r2SCAN meta-GGA gives Ti$_{3}$TaFe$_{2}$Ru$_{6}$Ge$_{4}$ in R$\bar{3}$m, no. 166 a net magnetic moment of 0.00 μB/atom. r2SCAN meta-GGA predicts that AlRuO$_{3}$ in C2/m, no. 12 has a volume of 10.5 Å³/atom.